Calculated properties

Calculations on rhombohedral Ga₄Al₃N₇ [R3m] with HISS yield a m_e* of 0.36 m_0.
With TASK, we obtain for tetragonal In₅AlP₆ [P-4m2] a m_e* of 0.15 m_0.
With r2SCAN meta-GGA, we obtain for monoclinic Au₅BiF₈ [C2/m] (remark: doubtful) a m_e* of 0.67 m_0.
Calculations on orthorhombic KCuCdS₂ [Cmme] with LDA+U yield a m_e* of 0.32 m_0.